DFT results

compound; space group; system; experiment; method; remark; result
SmSb3Se6; P2_1/m, monoclinic; (001) facet; -; r2SCAN+rVV10; -; E_surf 0.26 J/m2
CdIn2GeN4; I-42m, tetragonal; In_Cd defect; -; a hydrogen-like model (on r2SCAN's band mass); a hydrogen-like estimate; "EC − ED 0.01 eV; trap depth of the deepest defect level, relative to the nearest band edge 0.01 eV"
TiV; P2_1/m, monoclinic; -; -; r²SCAN; -; "crystallographic density Dx 5.17 g cm⁻³; energy relative to the most stable decomposition products 50 meV/atom; cohesion energy 4.64 eV per atom; Fermi-level density of states 1.07 per eV per atom"
LaYO2(O2); Cm, monoclinic; (010) facet; -; the study of adsorption in HSE06 (starting from r2SCAN's structures); -; HSE06 adsorption energy of F -0.04 eV
LiCuGa2Te4; I-4, tetragonal; (100) facet; -; r²SCAN; on (100), C next to Cu, O to Li and Te; "r2SCAN activation energy for dissociation of adsorbed CO2 2.15 eV; r2SCAN activation energy for CO2 dissociation from the gas phase 1.712 eV; final-state energy for CO2 dissociation onto adjacent sites (r2SCAN) 1.26 eV; r²SCAN transition state energy for dissociative chemisorption of CO2 1.71 eV"
La4ZnTe3; Pm-3m, cubic; -; -; r2SCAN+rVV10; -; mean atomic volume 33.1 Å3/atom
Ba16InAl31O64; P1, triclinic; -; -; HSE06; -; computed band gap with SOC 5.56 eV
Ge2Te3; C2/c; (001) surface; -; r2SCAN+rVV10; -; E_surf 0.15 J/m2
BaLa2ZnS5; I4/mcm, tetragonal; neutral V_S defect; -; r²SCAN; unsure; net magnetic moment of the vacancy supercell relative to the pristine supercell 0.00 μB
Sc6Rh2Sn; Immm, orthorhombic; neutral V_Sc defect, under scandium-rich conditions; -; r²SCAN; -; formation energy E_f 1.91 eV
CsV3O8; P2_1/m, monoclinic; -; -; r²SCAN; -; mean atomic volume 14.7 Å3/atom
Ta18GaGe11; C2, monoclinic; non-spin-polarized; -; r²SCAN; -; computed band-gap energy 0.00 eV
6H-perovskite Ba3BiRu2O9; -; (110) facet; -; r²SCAN; -; E_surf 0.73 J/m2
tetragonal Mo2N; -; (001) facet; -; RPA, on RPBE's structures; -; adsorption energy of CO in the random phase approximation -1.11 eV
K2Ni2TeO6; C2/m, monoclinic; start: r²SCAN; -; DFT (r2SCAN); -; r2SCAN mean-field band gap underlying one-shot GW 2.66 eV
Co2SiO4; Imma; -; density 5.044 g/cm³ (β, wadsleyite type, X-ray density); HSE06; -; "computed lowest direct bandgap 3.91 eV; crystallographic density Dx 5.05 g cm⁻³; energy relative to the most stable decomposition products 34 meV/atom"
Lu6ZnIn5O18; Cm, monoclinic; -; -; r2SCANh; -; formation energy per atom -2.77 eV per atom
ZnAlPS; Pmn2_1, orthorhombic; -; -; HSE06; -; computed lowest direct bandgap 2.91 eV
BeIn2GeN4; Pmn2_1, orthorhombic; (100) facet; -; r2SCAN+rVV10; -; E_surf 1.73 J/m2
Ca2BNF12; R-3m, rhombohedral; non-spin-polarized; -; r2SCAN0; -; crystallographic density Dx 2.42 g cm⁻³
CdI2-type HfS2; -; -; -; r2SCAN, without spin-orbit coupling, over all directions; -; average electron effective mass 0.63 mₑ
MgIrO4; P2/c, monoclinic; -; -; r²SCAN; the crystal is unstable; energy cost of O2 loss -1.16 eV per molecule
Ta5Nb5Mo2; C2/m, monoclinic; (110) facet; -; r²SCAN; -; E_surf 2.75 J/m2
PdAuPb; Cmcm; -; -; r²SCAN; -; mean atomic volume 20.2 Å3/atom